- YPt2In (Fm-3m): PBEsol crystal density 13.07 g/cc, DOS at the Fermi level 0.44 per eV per atom
- hafnium monohydride (R-3m): r²SCAN average volume per atom 12.6 Å3/atom